Formula  System  Method  Result
CO₂ adsorbed on Mo(110) with a precoverage of 7.1 CO nm⁻²  A = 1.12 nm²  rev-vdW-DF2  net atoms-in-molecules (AIM) charge of the adsorbate -1.23 e; ΔΦ (after minus before adsorption) 0.08 eV; top harmonic vibrational frequency of the adsorbed species 1279 cm⁻¹
CH₃C(CH)CC(CH₂)CH₃ on Ru(101̄1)  -  rev-vdW-DF2  net atoms-in-molecules (AIM) charge of the adsorbate -0.88 e; work function shift on adsorption at 1 adsorbate per 0.93 nm² -1.07 eV; top harmonic vibrational frequency of the adsorbed species 3042 cm⁻¹